DFT results

interstitial H atom close to the interface between SiO2 and 4H-SiC(1-100), 5.6 Å from interface 2 in a-SiO2, bonded to 1 O for q = +1 and to 1 Si for q = -1 by HISS (remark: one site in one model; a metastable level in HSE06; the H stays a proton, with its electrons on the stack's own atoms; the same calculation in HSE06 missed its lab check) => Et − Ev (+1/0), 4H-SiC 3.22 eV, Et − Ev (0/-1), 4H-SiC 1.97 eV